## diamond-cubic Ge in Fd-3m, #227
Tersoff (force field) results
G_H: 58.05 GPa
Hill-averaged Young's modulus: 138.7 GPa
relative energy E_rel (reference: P63/mmc structure): 0.00 meV per atom
isotropic Poisson ratio (VRH): 0.195
H_V (empirical estimate): 8.765 GPa
longitudinal sound speed in the polycrystalline material: 5.361 km/s
lab value: shear modulus = 54.8 GPa, Young's modulus = 128 GPa, Poisson's ratio = 0.278 (diamond cubic, 125 to 375 K), microindentation hardness = 800 kgf/mm², or 7.85 GPa (single crystal), longitudinal speed of sound = 5.18 km/s (293 K)

## La2HfN2S2 in P-6m2, #187
r2SCAN results
calculated energy band gap: 0.44 eV

## LuTaN2F2 in P-4m2, #115
HSE06@PBE results
calculated lowest direct band-gap energy E_dir: 3.785 eV

## Gd3Al2Sb3P6 in I-43m, #217
PBE+U results
ΔE_f: -0.03 eV atom⁻¹

## Cd3Hg3SSe5 in P3m1
PBE results
ρ_calc: 6.386 g/cm3
mean nearest-neighbour distance: 2.669 angstrom
length of lattice vector a: 4.373 angstrom
c: 21.45 angstrom
Hg-site bond length averaged over the 4 nearest neighbours: 2.690 angstrom

## FeCoPtNi in Pmmm, #47, +1% biaxial strain in the (001) plane
EAM (force field) results
volume: 11.8 Å³ per atom

## FeCo2S4 in Fd-3m, #227
MACE-MPA-0 (machine-learned potential) results
remark: without LO-TO splitting
top zone-centre optical mode: 370 cm^-1

## KGdIr2S6 in P4/mmm, #123
PET-OMat-S (machine-learned potential) results
G_H: 29.47 GPa
Hill-averaged Young's modulus: 80.26 GPa
c11: 134.4 GPa
c12: 68.27 GPa
c13: 74.18 GPa
c33: 180.0 GPa

## TaPF in Cmmm, #65
MACE-MPA-0 (machine-learned potential) results
remark: doubtful: it relaxed to a cell whose proportions differ from the given one's by over 8%; without LO-TO splitting
top zone-centre optical mode: 455 cm^-1

## ordered Si0.5Ge0.5 in Imm2, #44
PBE results
volume: 23.2 Å³ per atom

## Ge3Si3N8 in P-6
PBEsol results
calculated lowest direct band-gap energy E_dir: 3.181 eV

## FeNi2Cu in R3m, #160
PBEsol results
ΔE_f: 0.04 eV atom⁻¹

## ordered AlSb0.6As0.4 in I-4m2, #119
PBE results
calculated lowest direct band-gap energy E_dir: 0.793 eV

## Li6ZnO4 in P4_2/nmc, #137, +1.5% biaxial strain in the (001) plane, other dimensions held
PET-OMAD-S (machine-learned potential) results
remark: without LO-TO splitting
top zone-centre optical mode: 667 cm^-1

## BaPbN2C2S2Cl2 in Pm, #6, -2.4% uniaxial strain along [010]
PBEsol results
volume: 21.3 Å³ per atom

## RuIrGe in P63/mmc
SCAN results
density of states N(E) averaged over approximately E_F ± 0.2 eV: 0.625 states/eV per atom